Simulation summary

GGA-PBEsol gives trigonal Al2TaHf3C2 [P3m1, #156] a bulk modulus of 159 GPa.